Q: What does CCSD(T)//ωB97X-D3(BJ) give for gaseous InFI (name: fluoroiodoindium) (remark: not checked against measurements; probably a little low, as the bonds to iodine come out too short)?
A: The electron affinity (vertical) is 2.70 eV and the anion VDE is 3.52 eV.

Q: What does r2SCAN+rVV10//rev-vdW-DF2 give for the reaction CH2C* → CHC* + H* on Al-terminated Al3Ti(110) (remark: the same calculation in rev-vdW-DF2 missed its lab check)?
A: The Ea from the adsorbed reactant is 1.26 eV.

Q: What does r2SCAN meta-GGA give for Al (Fm-3m) (in shear on (111) along [11-2], other stresses relaxed) (remark: past the first instability in r2SCAN)?
A: The shortest Al–Al bond length at peak stress among bonds present in the unstrained crystal is 2.78 Å and the maximum Al-Al distance at maximum stress among pairs that are neighbors at zero strain is 3.13 Å.

Task: estimate the HSE06 hybrid DFT result for Sb adatom on a freestanding 1T-phase PtS2 monolayer.
Answer: q at EF = E_VBM + Eg/2 0.00 e, most positive stable charge state 1 e and lower end of the range of stable charges -1 e

Task: estimate the PBEsol + Boltzmann transport with a constant mean free path result for tetragonal Ti3Pd5 (P4/mmm, No. 123) (r2SCAN-relaxed structure) (remark: the same calculation in r2SCAN missed its lab check; the lattice has imaginary phonons at 295 K in one or more functionals; the mean Hall coefficient's sign depends on the scattering that is assumed; so anisotropic that a polycrystal's value can lie far from the mean).
Answer: ordinary Hall coefficient for B ∥ a and ωcτ ≪ 1 at 295 K (RH < 0 for electrons) 0.369 ×10⁻¹⁰ m³/C, initial slope dρ_H/dB of the ordinary Hall resistivity at 295 K for B ∥ c (negative if electron-like) 1.11 ×10⁻¹⁰ m³/C and directionally averaged low-field Hall coefficient R0 at T = 295 K 0.615 ×10⁻¹⁰ m³/C

Q: What does harmonic transition-state theory on RPBE//rev-vdW-DF2 give for the surface dissociation step CH3CH* + * → CH2CH* + H* on Ni/Si-terminated NiSi(111)?
A: The log10(k1/s⁻¹), forward step, T = 200 °C is -1.2, the log10(k1/s⁻¹), forward step, T = 300 °C is 1.2, the log10(k1/s⁻¹), forward step, T = 400 °C is 2.9 and the log10 of the site-normalized backward rate constant in s⁻¹ at unit coverages, 300 °C is -4.1.

Task: estimate the transition-state theory with Eckart tunneling on CCSD(T)//ωB97X-D3(BJ) result for the homogeneous gas reaction MoOCl4 + NH3 → Mo(NH2)(OH)Cl4 (addition route) (remark: not checked against measurements; may be far slower at low pressure; its basis overbinds saddles with such heavy atoms, so the barrier is probably too low).
Answer: log10(k∞/cm³ molecule⁻¹ s⁻¹) at 100 °C -35.3, log10(k∞/cm³ molecule⁻¹ s⁻¹) at 200 °C -30.7, log10(k∞/cm³ molecule⁻¹ s⁻¹) at 300 °C -27.7 and log10(k∞/cm³ molecule⁻¹ s⁻¹) at 400 °C -25.5

Q: What does rev-vdW-DF2 give for CHCHCHCC adsorbed on δ-Ni2Si(100) (b < a < c setting) with Ni termination?
A: The minimum adsorbate–surface C–Si distance is 1.81 Å, the minimum adsorbate–surface C–Ni distance is 1.95 Å, the maximum C-C bond length within the adsorbate is 1.43 Å and the longest C-H bond length in the adsorbate is 1.10 Å.

Q: What does r2SCAN meta-GGA give for an H atom (neighbours Zn at 1.72 Å (which has 3 O), Zn at 1.76 Å (4 O); nearest O at 2.41 and 2.44 Å) at interstitial H (charge 0; as H on metal; nearest metals Zn at 1.7 Å, Zn at 1.8 Å, Ga at 3.1 Å, Ga at 3.2 Å and Zn at 3.7 Å) in amorphous In-Ga-Zn oxide (In:Ga:Zn = 1:1:4) (remark: a learned potential made the glass; the structure isn't a minimum in HSE06; this form is never the stable one in HSE06)?
A: The spin-up minus spin-down s-electron count in the atomic PAW sphere is 0.163 electrons.

Task: estimate the r2SCAN meta-GGA result for an O atom (bonded to 3 In; 1.64 Å from the defect) at interstitial H (charge +1; as a hydroxyl; nearest metals In at 2.5 Å, In at 2.5 Å, In at 2.7 Å, In at 2.8 Å and In at 2.9 Å) in amorphous In2O3 (remark: not checked against measurements; a learned potential made the glass; without the cell's charged background, about 0.2 eV higher per unit of positive charge; with the core hole its sign may differ).
Answer: O 1s BE shift (initial state only) vs. mean O BE of the defect-free film -0.03 eV and ΔEB(O 1s, initial state) with respect to the same site in the defect-free cell 0.42 eV

Q: What does r2SCAN on r2SCAN+rVV10 geometries give for a C atom (in C7H9Ru; bonded to 3 C and Ru) of the adsorbed product of the step O-H* + Ru(EtCp)2 → O-Ru(EtCp)* + EtCpH on hydroxylated m-HfO2(-111) with terminal and bridging OH coverages of 2.3 and 2.3 nm⁻² (surface coverage 0.76 nm⁻²) (remark: the product may have lower forms)?
A: The Bader charge on C in the ground state is -0.10 e, the Bader charge of C with the core hole (hole charge included) is -1.14 e and the Bader electrons gained by the adsorbate upon core-hole creation (overestimates the charge transfer) is 0.29.

Task: estimate the scalar-relativistic r2SCAN result for an isolated system of one neutral neon atom and one neutral lutetium atom (lowest electronic state identified).
Answer: energy of the second-lowest electron configuration found relative to the lowest at r = 1.3 Å 0.68 eV, energy of the second-lowest electron configuration found relative to the lowest at r = 1.4 Å 0.64 eV, energy of the second-lowest electron configuration found relative to the lowest at r = 1.5 Å 0.59 eV, energy of the second-lowest electron configuration found relative to the lowest at r = 1.6 Å 0.52 eV, energy of the second-lowest electron configuration found relative to the lowest at r = 1.8 Å 0.34 eV and energy of the second-lowest electron configuration found relative to the lowest at r = 2 Å 0.16 eV

Task: estimate the ωB97X-D3(BJ) result for gaseous CoS2⁻ (quintet, anion of: cobalt disulfide) (remark: a ground state's spin is unsure).
Answer: zero-point vibrational energy 0.069 eV

Task: estimate the HSE06 + transition-state theory with a kT/h prefactor result for a Si dangling-bond trap with three C back-bonds near the nitridated SiO2/4H-SiC interface on the polar faces (0.7 Å into the 4H-SiC from interface 1, the Si face, (0001), of 4H-SiC against nitrided SiO2, total charge 0, reaction: Si• + H2 → Si-H + H) (remark: one path at one site in one model; this method missed its lab check).
Answer: log₁₀ of the forward reaction rate (s⁻¹) including zero-point energy at 125 °C 6.4 and log₁₀ of the forward reaction rate (s⁻¹) including zero-point energy at 400 °C 9.3

Q: What does PBE0-D3(BJ)/SMD//B3LYP-D4 give for the aqueous cleavage of the Zn-O bond of Zn(OH)(H2O)2-OZn(OH)(H2O)2 (a cluster model of an oxide of In, Ga, Zn or Sn, such as IGZO or ITO) by water (model with 3 extra explicit waters, bond hydrolysis in pure water) (remark: this method missed its lab check; the metal has fewer neighbors than in many solids, so may react far more easily than its film; the metal may hold too few waters; ωB97M-V's barriers on metals are below measured ones; forms with a further bridge, which can be much lower, were left out)?
A: The Gibbs energy of activation at 25 °C taken as the largest increase from the reactants or any preceding minimum is 39.9 kJ/mol and the log₁₀(k_TST/s⁻¹) per bond (pure H₂O, 25 °C) is 5.8.

Task: estimate the PBEsol ΔSCF on r2SCAN+rVV10 geometries result for a P atom (bonded to 2 Ni and 2 Al of the surface) of reacted PCl3 (split into P (on Al and Ni) and 3 × Cl (on Al and Ni)) on bare NiAl(110) (coverage 1.08 per nm²) (remark: its lab check passed, but had no case like this; other products may be lower).
Answer: Fermi-referenced P 2p3/2 XPS binding energy calibrated to a single measured peak 128.13 eV